Calculated properties

hexagonal ordered GaTe₀.₅S₀.₅ (space group P6₃mc) by rSCAN (remark: doubtful: it includes the strain energy of another functional's geometry) → E_f -0.5 eV atom⁻¹